First-principles data

| Crystal | Symmetry | Case | Theory | Remark | Result |
|---|---|---|---|---|---|
| Al7BN8 | Cm | interstitial Co, an ordered alloy | r²SCAN | a lower state may be missing | no. of unpaired electrons for defect charge +3 0.0; no. of unpaired electrons for defect charge +1 2; no. of unpaired electrons for defect charge 0 1; no. of unpaired electrons for defect charge -1 0.0; Co site-projected magnetic moment inside the PAW augmentation sphere, defect charge +1 1.76 Bohr magnetons; Co site-projected magnetic moment inside the PAW augmentation sphere, defect charge 0 1.02 Bohr magnetons |
| monoclinic ZrO2 | P21/c | interstitial Ta | r²SCAN | the spin is unsure; a lower state may be missing | no. of unpaired electrons for defect charge 0 1 |
| YAl3N4 | Cm | Nb on Y's site, an ordered alloy | r²SCAN | the spin is unsure | no. of unpaired electrons for defect charge +2 0.0; no. of unpaired electrons for defect charge +1 1; Nb site-projected magnetic moment inside the PAW augmentation sphere, defect charge +1 0.62 Bohr magnetons |
| orthorhombic antimony(III) selenide | - | Ti incorporated on the Sb sublattice, Wyckoff 4c, CN = 5 (Se), d$_{avg}$ = 2.84 Å | r2SCAN+rVV10 | a lower state may be missing; the spin is unsure | no. of unpaired electrons for defect charge +1 0.0; no. of unpaired electrons for defect charge 0 1; no. of unpaired electrons for defect charge -1 0.0; no. of unpaired electrons for defect charge -2 1 |
| cristobalite-like GeSe2 | I-42d | Te on Se's site | r2SCAN+rVV10 | - | no. of unpaired electrons for defect charge +1 1; no. of unpaired electrons for defect charge 0 0.0; no. of unpaired electrons for defect charge -2 0.0 |
| InAl$_{3}$P$_{4}$ | No. 215 | Ta interstitial defect, chemically ordered alloy | r²SCAN | the spin is unsure; a lower state may be missing | no. of unpaired electrons for defect charge +4 1; no. of unpaired electrons for defect charge +2 3; no. of unpaired electrons for defect charge +1 2; no. of unpaired electrons for defect charge 0 1; no. of unpaired electrons for defect charge -1 0.0; Ta site-projected magnetic moment inside the PAW augmentation sphere, defect charge +4 0.35 Bohr magnetons |
| InAl$_{7}$N$_{8}$ | No. 8 | Ir incorporated on the In sublattice, chemically ordered alloy | r²SCAN | the spin is unsure | no. of unpaired electrons for defect charge +2 0.0; no. of unpaired electrons for defect charge +1 1; no. of unpaired electrons for defect charge 0 2; no. of unpaired electrons for defect charge -1 3; no. of unpaired electrons for defect charge -2 2; Ir site-projected magnetic moment inside the PAW augmentation sphere, defect charge +1 0.54 Bohr magnetons |
| normal spinel magnesium aluminum oxide | - | Ta interstitial defect | r²SCAN | the spin is unsure; a lower state may be missing | no. of unpaired electrons for defect charge -1 0.0; Ta site-projected magnetic moment inside the PAW augmentation sphere, defect charge +4 0.69 Bohr magnetons; Ta site-projected magnetic moment inside the PAW augmentation sphere, defect charge +3 1.36 Bohr magnetons; Ta site-projected magnetic moment inside the PAW augmentation sphere, defect charge +2 1.96 Bohr magnetons; Ta site-projected magnetic moment inside the PAW augmentation sphere, defect charge +1 1.20 Bohr magnetons; Ta site-projected magnetic moment inside the PAW augmentation sphere, defect charge 0 0.56 Bohr magnetons |
| MgZn7Se8 | F-43m | Rh on Mg's site, an ordered alloy | r²SCAN | the spin is unsure | no. of unpaired electrons for defect charge +2 1; no. of unpaired electrons for defect charge +1 2; no. of unpaired electrons for defect charge 0 3; no. of unpaired electrons for defect charge -1 2; Rh site-projected magnetic moment inside the PAW augmentation sphere, defect charge +2 0.60 Bohr magnetons; Rh site-projected magnetic moment inside the PAW augmentation sphere, defect charge +1 1.22 Bohr magnetons |
| MgZnO2 | Pmc21 | Li on Mg's site, an ordered alloy | r²SCAN | - | no. of unpaired electrons for defect charge 0 1; no. of unpaired electrons for defect charge -1 0.0 |
| cubic BAs | F-43m | Sc on B's site | r²SCAN | - | no. of unpaired electrons for defect charge +2 0.0; no. of unpaired electrons for defect charge +1 1; no. of unpaired electrons for defect charge 0 0.0; Sc site-projected magnetic moment inside the PAW augmentation sphere, defect charge +1 0.04 Bohr magnetons |
| tetraboron carbide | No. 8 | Ag interstitial defect | r²SCAN | the spin is unsure; a lower state may be missing; the guest may have taken a host atom's site | no. of unpaired electrons for defect charge -2 1; no. of unpaired electrons for defect charge -3 0.0; Ag site-projected magnetic moment inside the PAW augmentation sphere, defect charge -2 0.16 Bohr magnetons |
| InAl$_{3}$As$_{4}$ | No. 215 | Pd incorporated on the Al sublattice, chemically ordered alloy | r²SCAN | the spin is unsure | no. of unpaired electrons for defect charge +1 0.0; no. of unpaired electrons for defect charge 0 1; no. of unpaired electrons for defect charge -2 1; Pd site-projected magnetic moment inside the PAW augmentation sphere, defect charge 0 0.28 Bohr magnetons |
| Al$_{2}$SbAs | No. 115 | Si incorporated on the Sb sublattice, chemically ordered alloy | r2SCAN+rVV10 | - | no. of unpaired electrons for defect charge 0 1; no. of unpaired electrons for defect charge -1 0.0; Si site-projected magnetic moment inside the PAW augmentation sphere, defect charge 0 0.10 Bohr magnetons |
| zirconium orthosilicate | No. 141 | Na incorporated on the Si sublattice | r²SCAN | - | no. of unpaired electrons for defect charge +3 0.0; no. of unpaired electrons for defect charge +2 1; no. of unpaired electrons for defect charge +1 0.0; no. of unpaired electrons for defect charge 0 1; no. of unpaired electrons for defect charge -1 0.0; no. of unpaired electrons for defect charge -2 1 |
| InAlP2 | P-4m2 | W on Al's site | r²SCAN | the spin is unsure | no. of unpaired electrons for defect charge +2 1; no. of unpaired electrons for defect charge +1 2; no. of unpaired electrons for defect charge -1 0.0; W site-projected magnetic moment inside the PAW augmentation sphere, defect charge +2 0.78 Bohr magnetons; W site-projected magnetic moment inside the PAW augmentation sphere, defect charge +1 1.46 Bohr magnetons |
| Al$_{8}$SbAs$_{7}$ | No. 216 | Hf incorporated on the Al sublattice, site 16e of an ordered alloy, 4 As neighbours, ⟨d⟩ = 2.48 Å | r²SCAN | - | no. of unpaired electrons for defect charge +1 0.0; no. of unpaired electrons for defect charge 0 1 |
| alpha-trisilicon tetranitride | - | Re incorporated on the Si sublattice, Wyckoff 6c, CN = 4 (N), d$_{avg}$ = 1.74 Å | r²SCAN | the spin is unsure | no. of unpaired electrons for defect charge -4 1 |
| fluorite calcium difluoride | - | Co interstitial defect | r²SCAN | a lower state may be missing | no. of unpaired electrons for defect charge +3 4; no. of unpaired electrons for defect charge +2 3; no. of unpaired electrons for defect charge +1 2; no. of unpaired electrons for defect charge 0 3; no. of unpaired electrons for defect charge -1 2; no. of unpaired electrons for defect charge -2 1 |